Calculated properties

According to LDA, the (110) surface of Ta3V [Fm-3m] (9.1 Å film) has a specific surface energy of 2.8 J/m^2.